Q: What does r²SCAN give for NiPdGe (space group P-62m)?
A: The volume per atom is 13.4 Å³ per atom.

Task: estimate the r²SCAN result for RhPdZn2 (space group Fm-3m).
Answer: Rh 4d partial density of states at the Fermi level per eV per Rh atom 0.47, Pd 4d partial density of states at the Fermi level per eV per Pd atom 0.16 and Zn 3d partial density of states at the Fermi level per eV per Zn atom 0.009

Task: estimate the r²SCAN+rVV10 shifted to the HSE06 gap result for RbPbTaS4 (space group P21/m).
Answer: refractive index n (λ → ∞) 2.35, electronic contribution to the dielectric constant 5.53, n(589 nm) 2.51, birefringence Δn at long wavelengths 0.148, refractive-index anisotropy at 589 nm 0.198 and Abbe's number 11

Task: estimate the r²SCAN+rVV10 result for tetragonal RaAtF (space group P4/nmm, tetragonal).
Answer: E(VB) − E(VB−1) 0.00 eV